DFT results

- wurtzite Al0.75Sc0.25N alloyed with Ca and Hf at 8.33% and 8.33% of the cation sites, respectively, stress-free, one quasi-random Al28Sc12Hf4Ca4N48 cell, uniform polarization reversal through the layered hexagonal structure: r²SCAN+rVV10 mean travel of the anions relative to the cations 1.005 Å, effective charge of an anion over its travel -3.05 e
- isolated Mo atom dissolved in low-density a-SiO2, charge 0, mean over cells: HSE06 on r²SCAN geometries (remark: not checked against measurements; the glass is a bond-switching model; an electronic state is unsure) barrier to migrate 10 Å from its lowest site 2.10 eV